formula, case, theory, remark, "log10 of the net rate per site in s⁻¹ at 150 °C, ignoring competing reactions", "log10 of the net rate per site in s⁻¹ at 250 °C, ignoring competing reactions", "log10 of the net rate per site in s⁻¹ at 350 °C, ignoring competing reactions"
OH-terminated amorphous HfO2 (6.7 OH nm⁻²), "reaction O-H* + HfCl4 → O-HfCl3* + HCl at a full inhibitor layer of butyl(dimethylamino)dimethylsilane (bound by SiMe2(nBu)(NMe2) + H* → SiC6H15* + C2H7N; 2.5 per nm²), less one molecule per cell,, 1.19 nm² cell, gas at 10 Pa", transition-state theory on optB88-vdW//r²SCAN+rVV10, not checked against measurements; one patch of a glass that a learned potential made; with estimated vibrations, 1.4, 3.5, 4.0